Simulation summary

r2SCAN meta-GGA gives Hf2Ta4C3P3 (space group C2/c) a plasma frequency of 3.73 eV, a rms Fermi velocity of 5.68 ×10⁵ m/s, a resistivity times mean free path of 20.9 ×10⁻¹⁶ Ω m², a lowest plasma frequency of 3.32 eV, a highest plasma frequency of 3.91 eV and a resistivity times mean free path along best axis of 18.8 ×10⁻¹⁶ Ω m².

r2SCAN meta-GGA gives Zr2Ir3Al (space group P63/mmc, #194) a formation energy of -0.98 eV/atom.

r2SCAN meta-GGA predicts that TaNiRhCu (space group I-4m2, #119) has a states at the Fermi level per eV per atom of its element (Ta 5d) of 0.59, a states at the Fermi level per eV per atom of its element (Ni 3d) of 0.36, a states at the Fermi level per eV per atom of its element (Rh 4d) of 0.33 and a states at the Fermi level per eV per atom of its element (Cu 3d) of 0.13.

r2SCAN+rVV10 shifted to the HSE06 gap gives C12H12O4 (space group C2/m, #12) a refractive index at 589 nm (along b) of 1.59, a refractive index at 589 nm (at 22° from c) of 1.67 and a refractive index at 589 nm (at 25° from a) of 1.71.

HSE06 hybrid DFT predicts that TlOs(SO4)2 (space group C2/m) has a sizes of the largest moments within atomic spheres (Os) of 0.55 μB.

r2SCAN meta-GGA gives BaCoRuP2 (space group I-4m2, #119) a unscreened plasma energy of free electrons of 3.38 eV, a least unscreened plasma energy over polarisations of 2.17 eV, a lowest plasmon of 13.27 eV, a sunlight absorbed by an opaque piece of 54 %, a daylight through a 10 nm film of 35 % and a width of hyperbolic range of 0.00 eV.

r2SCAN+rVV10 predicts that Ba2GdGaS5 (space group P-1, #2) has an electron mass (at 2° from b) of 0.41 m_e, an electron mass (at 10° from the normal to the bc plane) of 0.66 m_e and an electron mass (at 9° from the normal to the ab plane) of 1.3 m_e.

r2SCAN meta-GGA predicts that HfSi2 (space group Fddd) has an interband ε2 (0.5 eV) of 22, an interband ε2 (0.75 eV) of 17, an interband ε2 (1 eV) of 22, an interband ε2 (1.25 eV) of 23, an interband ε2 (1.5 eV) of 21 and an interband ε2 (2 eV) of 22.

r2SCAN+rVV10 predicts that C6H18Cl2N2O2 (space group P-1, #2) has a hole mass (at 16° from [101]) of 6.8 m_e and a hole mass (at 9° from [10−1]) of 23 m_e.

r2SCAN meta-GGA gives Mn2P3 (space group C2/m) a mean Bader charge (Mn) of 0.74 e and a mean Bader charge (P) of -0.50 e.

r2SCAN meta-GGA predicts that Ba2CaLa (space group P4mm, #99) has a reflectance (450 nm) of 52 %, a reflectance (550 nm) of 57 %, a reflectance (633 nm) of 56 % and a reflectance (650 nm) of 56 %.

r2SCAN+U+rVV10 shifted to the HSE06 gap gives Cs2SrVI6 (space group Fm-3m, #225) a refractive index at long wavelengths of 1.88, an electronic permittivity of 3.54, a refractive index at 589 nm of 1.93, a Abbe number of 25, an onset of direct absorption at 1 per μm of 4.58 eV and a computed onset above band gap of 0.92 eV.

r2SCAN+rVV10 predicts that LaGaI4 (space group C2/m, #12) has a formation energy of -1.21 eV/atom.

r2SCAN meta-GGA predicts that TiCr2B2 (space group I4/mmm, #139) has a mean Bader basin volume (Ti) of 8.9 Å³, a mean Bader basin volume (Cr) of 10.0 Å³ and a mean Bader basin volume (B) of 10.4 Å³.

r2SCAN meta-GGA gives Hf2Ni2AlSb (space group I-42d, #122) a volume of 17.9 Å³/atom.

r2SCAN meta-GGA gives La2Te4SO14 (space group P-1, #2) a mean Bader charge (La) of 2.29 e, a mean Bader charge (Te) of 2.41 e, a mean Bader charge (S) of 4.07 e and a mean Bader charge (O) of -1.31 e.